Calculations on Pd2Si3 (space group P63/mmc, No. 194) (lattice parameters set to Pd2Ge3 values) with PET-OMAD-S (machine-learned potential) yield a C44 of 23.06 GPa, a VRH Poisson's ratio of 0.356, a polycrystalline longitudinal sound velocity of 4.710 km s⁻¹, a transverse acoustic velocity vT in polycrystalline form of 2.229 km s⁻¹ and an elastic Debye temperature θD of 289.2 K.
Calculations on GaB2NSb2 (space group P3m1, No. 156) with SevenNet-0 (machine-learned potential) yield a C44 of 17.56 GPa, a VRH Poisson's ratio of 0.365, a polycrystalline longitudinal sound velocity of 4.237 km s⁻¹, a transverse acoustic velocity vT in polycrystalline form of 1.952 km s⁻¹ and an elastic Debye temperature θD of 255.0 K.
Calculations on MgV2B6 (space group P6/mmm, No. 191) with PET-OMat-S (machine-learned potential) yield a C44 of 180.4 GPa, a VRH Poisson's ratio of 0.146, a polycrystalline longitudinal sound velocity of 10.60 km s⁻¹, a transverse acoustic velocity vT in polycrystalline form of 6.826 km s⁻¹ and an elastic Debye temperature θD of 1104 K.
With SevenNet-l3i5 (machine-learned potential), we obtain for KBe2BO3Cl2 (space group R32, No. 155) a C44 of 15.25 GPa, a VRH Poisson's ratio of 0.239, a polycrystalline longitudinal sound velocity of 6.553 km s⁻¹, a transverse acoustic velocity vT in polycrystalline form of 3.836 km s⁻¹ and an elastic Debye temperature θD of 493.7 K.
With PET-OMat-S (machine-learned potential), we obtain for La4Ag2CdGa (space group R-3m, No. 166) a C44 of 9.75 GPa, a VRH Poisson's ratio of 0.370, a polycrystalline longitudinal sound velocity of 3.072 km s⁻¹, a transverse acoustic velocity vT in polycrystalline form of 1.394 km s⁻¹ and an elastic Debye temperature θD of 153.2 K.
Calculations on Mn3Pt2Fe3 (space group R-3m, No. 166) with MACE-MPA-0 (machine-learned potential) (remark: not the ground state) yield a C44 of 34.62 GPa, a VRH Poisson's ratio of 0.405, a polycrystalline longitudinal sound velocity of 4.370 km s⁻¹, a transverse acoustic velocity vT in polycrystalline form of 1.747 km s⁻¹ and an elastic Debye temperature θD of 247.5 K.
Calculations on NiInSn (space group F-43m, No. 216) with r²SCAN yield a C44 of 42.23 GPa, a VRH Poisson's ratio of 0.298, a polycrystalline longitudinal sound velocity of 4.351 km s⁻¹, a transverse acoustic velocity vT in polycrystalline form of 2.333 km s⁻¹ and an elastic Debye temperature θD of 287.7 K.
Calculations on ordered AlP0.375Sb0.625 (space group P3m1, No. 156) with PET-OMAD-S (machine-learned potential) yield a C44 of 25.86 GPa, a VRH Poisson's ratio of 0.293, a Vickers hardness (empirical model) of 4.367 GPa, a polycrystalline longitudinal sound velocity of 5.152 km s⁻¹, a transverse acoustic velocity vT in polycrystalline form of 2.788 km s⁻¹ and an elastic Debye temperature θD of 314.3 K.
Calculations on Nb2CrMo (space group P4/mmm, No. 123) with MACE-MPA-0 (machine-learned potential) yield a C44 of 41.00 GPa, a VRH Poisson's ratio of 0.363, a polycrystalline longitudinal sound velocity of 6.282 km s⁻¹, a transverse acoustic velocity vT in polycrystalline form of 2.915 km s⁻¹ and an elastic Debye temperature θD of 387.4 K.
Calculations on NiAg3 (space group P63/mmc, No. 194) with SevenNet-l3i5 (machine-learned potential) yield a C44 of 34.70 GPa, a VRH Poisson's ratio of 0.353, a polycrystalline longitudinal sound velocity of 4.269 km s⁻¹, a transverse acoustic velocity vT in polycrystalline form of 2.035 km s⁻¹ and an elastic Debye temperature θD of 268.9 K.
With r²SCAN, we obtain for Y3TiO (space group Pm-3m, No. 221) a C44 of 60.60 GPa, a maximum local spin moment of 1.383 Bohr magnetons, a VRH Poisson's ratio of 0.260, a polycrystalline longitudinal sound velocity of 5.144 km s⁻¹, a transverse acoustic velocity vT in polycrystalline form of 2.928 km s⁻¹ and an elastic Debye temperature θD of 343.2 K.
With PET-MAD-S 1.6 (machine-learned potential), we obtain for Pt5LiAg2 (space group I4/mmm, No. 139) a C44 of 63.49 GPa, a VRH Poisson's ratio of 0.351, a polycrystalline longitudinal sound velocity of 3.726 km s⁻¹, a transverse acoustic velocity vT in polycrystalline form of 1.784 km s⁻¹ and an elastic Debye temperature θD of 240.6 K.
With SevenNet-l3i5 (machine-learned potential), we obtain for NaLi2MoF6 (space group R-3, No. 148) a C44 of 17.19 GPa, a VRH Poisson's ratio of 0.319, a polycrystalline longitudinal sound velocity of 4.770 km s⁻¹, a transverse acoustic velocity vT in polycrystalline form of 2.462 km s⁻¹ and an elastic Debye temperature θD of 350.5 K.
Calculations on LaKF4 (space group P4/mmm, No. 123) (lattice parameters set to LaAgF4 values) with PET-MAD-S 1.6 (machine-learned potential) yield a C44 of 29.57 GPa, a VRH Poisson's ratio of 0.317, a polycrystalline longitudinal sound velocity of 5.289 km s⁻¹, a transverse acoustic velocity vT in polycrystalline form of 2.737 km s⁻¹ and an elastic Debye temperature θD of 363.3 K.
Calculations on IrIn2 (space group Fm-3m) with BEEF-vdW yield a C44 of 31.50 GPa, a VRH Poisson's ratio of 0.357, a polycrystalline longitudinal sound velocity of 3.633 km s⁻¹, a transverse acoustic velocity vT in polycrystalline form of 1.713 km s⁻¹ and an elastic Debye temperature θD of 203.5 K.
Calculations on Zr4InSiC2 (space group P-6m2, No. 187) with SevenNet-l3i5 (machine-learned potential) yield a C44 of 62.76 GPa, a VRH Poisson's ratio of 0.300, a polycrystalline longitudinal sound velocity of 5.851 km s⁻¹, a transverse acoustic velocity vT in polycrystalline form of 3.128 km s⁻¹ and an elastic Debye temperature θD of 400.5 K.